DFT results

Li3MnCl6 [C2] / r2SCAN+U / heat of formation: -1.70 eV per atom
Ra7SrO8 [P4/mmm] / r2SCAN+rVV10 / heat of formation: -2.63 eV per atom
PbBiTe2Br [P63mc], start: r²SCAN / G0W0@r2SCAN / smallest direct quasiparticle gap from G0W0 on top of r2SCAN: 1.87 eV / ΔE$_{g}$ (direct minus fundamental, G0W0 from r²SCAN): 0.00 eV
Ni11Fe4S16 [P3m1] / r²SCAN / magnetization M: 0.08 μB per atom